First-principles data

crystal	symmetry	case	theory	shortest bromine-nitrogen distance [angstrom]	shortest bromine-tantalum distance [angstrom]	off-center displacement of Br from the vacancy at the nearest ideal Ta site [angstrom]
hexagonal TaN	P6̄m2, No. 187	bound Br–vacancy pair, with the vacancy on the Ta site,, Br next to 6 N and 7 Ta	r²SCAN	2.37	2.59	0.23